At the r2SCAN+rVV10 level, orthorhombic Na3GaP2 in Ibam, no. 72 shows a mass density of 2.51 g cm⁻³, a formation energy with respect to competing phases of 12 meV atom⁻¹ and an atomisation energy per atom of 2.78 eV atom⁻¹. According to r2SCAN, with independent particles, Nb2VBi in P42/mmc (gap: HSE06) has an absorber thickness for OD = 3 at λ = 193 nm of 46 nm, a 193 nm refractive index (RI) of the film of 1.83 and an Im(ñ) of the film at 193 nm of 2.33. According to spin-polarised G0W0@r2SCAN, γ-ferric oxyhydroxide in Cmc2_1, no. 36 (start: r²SCAN) has an energy separation from the CBM up to the lowest empty d state in one-shot GW on r2SCAN of 0.00 eV. At the r²SCAN level, the (211) facet of cubic LiMgPt6 in Fm-3m, no. 225 shows a surface formation energy of 1.82 J/m².